Computed values

intermetallic Y<sub>3</sub>Cu<sub>9</sub>Al<sub>2</sub> in Immm, no. 71 by DFT-r2SCAN → volume per atom 15.9 A^3/atom
rubidium thallium osmium oxide (Rb<sub>3</sub>TlOs<sub>2</sub>O<sub>8</sub>) in P-3m1, no. 164 by DFT-r2SCAN → separation of the two highest valence bands in the VBM spin channel 0.00 eV
intermetallic TiTaMnCo in F-43m, no. 216 by DFT-r2SCAN → reflectance at a wavelength of 450 nm 57 %, reflectance at a wavelength of 550 nm 54 %, reflectance at a wavelength of 633 nm 54 %, reflectance at a wavelength of 650 nm 54 %
Ca4CrN4 in P-1 by DFT-r2SCAN → C<sub>11</sub> 174 GPa, C<sub>12</sub> 68.8 GPa, C<sub>13</sub> 59.5 GPa, C<sub>22</sub> 180 GPa, C<sub>23</sub> 71.5 GPa, C<sub>33</sub> 139 GPa